Computed values

With LAK on r2SCAN geometries, we obtain for a Ga atom (bonded to 4 O; 3.89 Å from the defect) at interstitial H (charge -1; as H on metal; nearest metals Ga at 1.7 Å, Ga at 2.0 Å, Ga at 2.5 Å, Zn at 2.9 Å and Ga at 3.1 Å) in amorphous Ga-Zn oxide (Ga:Zn = 5:1) (remark: such values missed their lab check; a learned potential made the glass; usually not the lowest form at this charge) a ⁷¹Ga NMR quadrupolar coupling parameter C_Q of -20.9 MHz. Calculations on TiO2 in the anatase structure ((101) layer, -0.5% equibiaxial strain, C2/m monodomain, undistorted anatase axes, constant-strain conditions at 0 K) with r2SCAN+rVV10 with PBEsol's Born charges and ε∞ (remark: this method missed its lab check) yield a large-signal out-of-plane permittivity over ±1 MV/cm of 55.7, an out-of-plane induced polarization at 1 MV/cm of 4.85 μC/cm2 and a dielectric energy storage density under a field of 1 MV/cm perpendicular to the film of 2.40 J/cm³. With r2SCAN+rVV10, we obtain for initially bare Cu(100), after adsorbing 15.8 O per nm² (1.01 nm² cell) (remark: a rebuilt layer, which a real surface needn't reach; from a provisional projection; r2SCAN+rVV10's magnetism here may be an artefact) an initial mean ICOHP of intact Cu–Cu backbonds, surface Cu later bonded to 2 added O of -0.87 eV and an avg. ICOHP (Cu–Cu back bonds, intact), after modification, surface Cu bound to 2 added O of -0.62 eV. With r2SCAN+rVV10, we obtain for the reaction AlMe2(OiPr) → AlMe(OiPr)* + Me* (AlMe2(OiPr) = isopropoxodimethylaluminium) on non-crystalline HfO2 with 6.7 surface OH groups per square nanometer (in-plane cell area 1.19 nm²) (remark: one patch of a glass that a learned potential made) a r(Al–O) for the bond formed, product structure of 1.77 angstrom and a r(C–Hf) for the bond formed, product structure of 2.30 angstrom.